Computed values

At the r2SCAN meta-GGA level, GdAu2O4 (space group C2/c) shows an electron density-of-states effective mass of 4.7 m_0, an effective density of states at the conduction band edge at room temperature of 2.6e+20 per cm³, an energy separation to the next conduction band of the same spin of 0.00 eV, a hole effective mass of 10 m_0, a DOS effective mass m*_DOS (holes) of 11 m_0 and an effective density of states at the valence band edge at room temperature of 9.4e+20 per cm³.

According to r2SCAN+rVV10, Ag3PdBr7 (space group Cm) has an electron density-of-states effective mass of 0.69 m_0, an effective density of states at the conduction band edge at room temperature of 1.4e+19 per cm³, an energy separation between the two lowest conduction bands of 0.38 eV, a hole effective mass of 2.4 m_0, a DOS effective mass m*_DOS (holes) of 2.5 m_0 and an effective density of states at the valence band edge at room temperature of 1e+20 per cm³.

According to r2SCAN+rVV10, C7H11KO9S (space group P-1) has an electron density-of-states effective mass of 13 m_0, an effective density of states at the conduction band edge at room temperature of 1.2e+21 per cm³, an energy separation between the two lowest conduction bands of 0.05 eV, a hole effective mass of 16 m_0, a DOS effective mass m*_DOS (holes) of 11 m_0 and an effective density of states at the valence band edge at room temperature of 9.2e+20 per cm³.

At the r2SCAN+U level, CsCeMnO3 (space group Cmcm) shows an electron density-of-states effective mass of 0.44 m_0, an effective density of states at the conduction band edge at room temperature of 7.2e+18 per cm³, an energy separation to the next conduction band of the same spin of 0.32 eV, a DOS effective mass m*_DOS (holes) of 31 m_0, an effective density of states at the valence band edge at room temperature of 4.3e+21 per cm³ and an energy separation to the next valence band of the same spin of 0.00 eV.